Simulation summary

Q: What does GGA-PBEsol give for K2Li2HfS4 (C2/m) (+2.25% shear strain between [010] and [001]) (remark: doubtful)?
A: The hole effective mass mh* harmonically averaged over directions is 0.678 mₑ.

Q: What does GGA-PBEsol give for Al1 In1 P2 (No. 156) (on the lattice of InAlAs2)?
A: The hole effective mass mh* harmonically averaged over directions is 0.215 mₑ.

Task: estimate the GGA-PBEsol result for lead hafnium oxide (PbHfO3) (No. 46) (+3% shear strain between [001] and [010]).
Answer: hole effective mass mh* harmonically averaged over directions 1.347 mₑ, energy difference ΔE with respect to the unstrained lattice 1.975 meV/atom and tangential stress 1.405 GPa

Task: estimate the HSE result for B2 Ca1 Se4 (No. 66) (remark: doubtful).
Answer: hole effective mass mh* harmonically averaged over directions 0.509 mₑ

Q: What does TASK give for Ba2 Bi1 Li2 Sb1 (No. 187)?
A: The hole effective mass mh* harmonically averaged over directions is 0.296 mₑ.

Q: What does mTASK give for Au1 O2 Sc1 (No. 166) (on the lattice of AgScO2)?
A: The hole effective mass mh* harmonically averaged over directions is 0.430 mₑ.

Task: estimate the vdW-DF2 result for Ba1 Mg3 O4 (No. 65).
Answer: hole effective mass mh* harmonically averaged over directions 1.132 mₑ

Task: estimate the r²SCAN result for As1 Ga4 In3 P6 (No. 160) (+2% biaxial strain in the (0001) plane).
Answer: hole effective mass mh* harmonically averaged over directions 0.365 mₑ, energy difference ΔE with respect to the unstrained lattice 9.699 meV/atom and mean in-plane stress (negative in compression) 3.204 GPa